## V_O in a-In-Ga-Zn-O (In:Ga:Zn = 4:1:1), EF at CBM, ½O2 as reference state, 174-atom structure no. 5
r2SCAN results
remark: a learned potential made the glass; not checked against measurements
formation energy at the most stable site (charge 0): 2.81 eV

## an O vacancy in amorphous In-Ga-Zn oxide (In:Ga:Zn = 1:3:6), 154-atom sample no. 5, Fermi level at the conduction band minimum, against ½O2
HISS results
remark: a learned potential made the glass; not checked against measurements
formation energy at the most stable site (charge +2): 3.54 eV
formation energy at the most stable site (charge 0): 2.62 eV

## interstitial H in amorphous In-Ga-Zn-O with an In:Ga:Zn atomic ratio of 5:1:6, EF at CBM, ½H2 as reference state, 162-atom structure no. 1
r2SCAN results
remark: a learned potential made the glass; not checked against measurements; the trap may ionise in a larger cell; includes a lasting rearrangement of the glass
formation energy at the most stable site (charge -1, as a hydroxyl beside two trapped electrons): 0.58 eV

## oxygen vacancy in amorphous In–Zn–O (In:Zn = 1:1), EF at CBM, ½O2 as reference state, 162-atom structure no. 5
DD-PBE0 results
remark: a learned potential made the glass; not checked against measurements
formation energy at the most stable site (charge 0): 2.53 eV

## an O vacancy in amorphous In-Zn oxide (In:Zn = 2:1), 168-atom sample no. 4, Fermi level at the conduction band minimum, against ½O2
HSE06 results
remark: a learned potential made the glass; not checked against measurements
formation energy at the most stable site (charge +2): 1.20 eV
formation energy at the most stable site (charge 0): 2.47 eV

## hydrogen interstitial (H_i) in amorphous Ga-Zn oxide with Ga:Zn = 1:5, EF at CBM, ½H2 as reference state, 150-atom structure no. 4
DD-PBE0 results
remark: a learned potential made the glass; not checked against measurements; includes a lasting rearrangement of the glass
formation energy at the most stable site (charge -1, as a hydroxyl beside two trapped electrons): -0.24 eV

## interstitial H in amorphous In-Ga-Zn oxide (In:Ga:Zn = 2:1:3), 162-atom sample no. 6, Fermi level at the conduction band minimum, against ½H2
HSE06 (relaxed in HSE06) results
remark: a learned potential made the glass; not checked against measurements
formation energy at the most stable site (charge +1): -1.37 eV
formation energy at the most stable site (charge -1, counting only the hydride at -1): 0.93 eV

## hydrogen interstitial (H_i) in amorphous Ga-Zn oxide with Ga:Zn = 2:1, EF at CBM, ½H2 as reference state, 168-atom structure no. 6
DD-PBE0 results
remark: a learned potential made the glass; not checked against measurements
formation energy at the most stable site (charge +1): 0.31 eV
formation energy at the most stable site (charge -1, counting only the hydride at -1): -0.14 eV

## interstitial H in non-crystalline InGaZnO4, EF at CBM, ½H2 as reference state, 168-atom structure no. 7
HSE06 (relaxed in HSE06) results
remark: a learned potential made the glass; not checked against measurements; includes a lasting rearrangement of the glass
formation energy at the most stable site (charge -1, as a hydroxyl beside two trapped electrons): -0.05 eV

## hydrogen interstitial (H_i) in amorphous In-Ga oxide with In:Ga = 1:1, EF at CBM, ½H2 as reference state, 180-atom structure no. 2
r2SCAN results
remark: a learned potential made the glass; not checked against measurements; the trap may ionise in a larger cell; includes a lasting rearrangement of the glass
formation energy at the most stable site (charge -1, as a hydroxyl beside two trapped electrons): 0.78 eV

## interstitial H in amorphous In-Ga-Zn-O with an In:Ga:Zn atomic ratio of 3:1:2, EF at CBM, ½H2 as reference state, 168-atom structure no. 6
r2SCAN results
remark: a learned potential made the glass; not checked against measurements
formation energy at the most stable site (charge +1): -1.31 eV
formation energy at the most stable site (charge -1, counting only the hydride at -1): 1.16 eV

## oxygen vacancy in amorphous In–Ga–O (In:Ga = 1:5), EF at CBM, ½O2 as reference state, 180-atom structure no. 4
HSE06 results
remark: a learned potential made the glass; not checked against measurements; corrected for the glass's own relaxation
formation energy at the most stable site (charge +2): 2.99 eV

## interstitial H in amorphous In-Zn oxide (In:Zn = 1:2), 156-atom sample no. 7, Fermi level at the conduction band minimum, against ½H2
HISS results
remark: a learned potential made the glass; not checked against measurements
formation energy at the most stable site (charge -1, counting only the hydride at -1): 0.34 eV

## interstitial H in amorphous In-Ga-Zn-O with an In:Ga:Zn atomic ratio of 2:1:1, EF at CBM, ½H2 as reference state, 171-atom structure no. 4
HSE06 results
remark: a learned potential made the glass; not checked against measurements
formation energy at the most stable site (charge +1): -1.19 eV
formation energy at the most stable site (charge -1, counting only the hydride at -1): 0.63 eV

## hydrogen interstitial (H_i) in amorphous In-Zn oxide with In:Zn = 1:5, mean over samples, Fermi level at the conduction band minimum, against ½H2
DD-PBE0 results
remark: a learned potential made the glass; not checked against measurements
formation energy at the most stable site (charge +1): -0.82 eV
formation energy at the most stable site (charge -1, counting only the hydride at -1): 0.38 eV

## interstitial H in amorphous In-Ga-Zn-O with an In:Ga:Zn atomic ratio of 1:2:1, EF at CBM, ½H2 as reference state, 171-atom structure no. 3
HISS results
remark: a learned potential made the glass; not checked against measurements; includes a lasting rearrangement of the glass
formation energy at the most stable site (charge -1, as a hydroxyl beside two trapped electrons): 0.26 eV

## oxygen vacancy in amorphous In–Ga–O (In:Ga = 1:2), EF at CBM, ½O2 as reference state, 180-atom structure no. 2
r2SCAN results
remark: a learned potential made the glass; not checked against measurements
formation energy at the most stable site (charge 0): 2.76 eV

## oxygen vacancy in amorphous Ga–Zn–O (Ga:Zn = 1:2), mean over samples, Fermi level at the conduction band minimum, against ½O2
HSE06 results
remark: a learned potential made the glass; not checked against measurements
formation energy at the most stable site (charge +2): 3.10 eV
formation energy at the most stable site (charge 0): 2.82 eV

## interstitial H in non-crystalline In2O3, EF at CBM, ½H2 as reference state, 180-atom structure no. 1
HSE06 (relaxed in HSE06) results
remark: a learned potential made the glass; not checked against measurements; includes a lasting rearrangement of the glass
formation energy at the most stable site (charge -1, as a hydroxyl beside two trapped electrons): 0.44 eV

## an O vacancy in amorphous Ga-Zn oxide (Ga:Zn = 5:1), 174-atom sample no. 1, Fermi level at the conduction band minimum, against ½O2
HISS results
remark: a learned potential made the glass; not checked against measurements; corrected for the glass's own relaxation
formation energy at the most stable site (charge +2): 4.13 eV

## interstitial H in amorphous In-Ga-Zn-O with an In:Ga:Zn atomic ratio of 3:2:1, mean over samples, Fermi level at the conduction band minimum, against ½H2
HSE06 results
remark: a learned potential made the glass; not checked against measurements
formation energy at the most stable site (charge +1): -1.14 eV
formation energy at the most stable site (charge -1, counting only the hydride at -1): 0.80 eV

## hydrogen interstitial (H_i) in amorphous Ga-Zn oxide with Ga:Zn = 1:1, EF at CBM, ½H2 as reference state, 162-atom structure no. 5
HISS results
remark: a learned potential made the glass; not checked against measurements
formation energy at the most stable site (charge +1): 0.02 eV
formation energy at the most stable site (charge -1, counting only the hydride at -1): -0.25 eV
formation energy at the most stable site (charge -1, as a hydroxyl beside two trapped electrons): -0.48 eV

## hydrogen interstitial (H_i) in amorphous In-Zn oxide with In:Zn = 5:1, EF at CBM, ½H2 as reference state, 174-atom structure no. 2
r2SCAN results
remark: a learned potential made the glass; not checked against measurements
formation energy at the most stable site (charge +1): -1.70 eV
formation energy at the most stable site (charge -1, counting only the hydride at -1): 1.29 eV

## interstitial H in amorphous In-Ga-Zn-O with an In:Ga:Zn atomic ratio of 4:2:3, EF at CBM, ½H2 as reference state, 168-atom structure no. 5
DD-PBE0 results
remark: a learned potential made the glass; not checked against measurements; includes a lasting rearrangement of the glass
formation energy at the most stable site (charge -1, as a hydroxyl beside two trapped electrons): 0.05 eV